Simulation summary

1. elementary step TiHCl3* + H* ⟶ TiCl3* + H2* on Al-terminated γ-phase TiAl(110): rev-vdW-DF2 (remark: the saddle is only one stage's, and another may be higher; DFT didn't follow the whole path) TS Ti···H distance (bond cleavage) 1.82 angstrom, hydrogen–hydrogen distance in the transition state (bond being made) 1.29 angstrom, imaginary frequency of the transition state (magnitude, rigid slab) 590 cm⁻¹, net charge on the adsorbate at the saddle point (Bader partitioning) -1.72 e, zero-point energy correction to the forward activation energy -0.06 eV
2. the reaction TiHI3* → TiI3* + H* on Al-terminated Al3Ti(110): rev-vdW-DF2 (remark: the saddle has no imaginary mode on a rigid slab) TS Ti···H distance (bond cleavage) 2.87 angstrom, net charge on the adsorbate at the saddle point (Bader partitioning) -1.50 e, zero-point energy correction to the forward activation energy -0.05 eV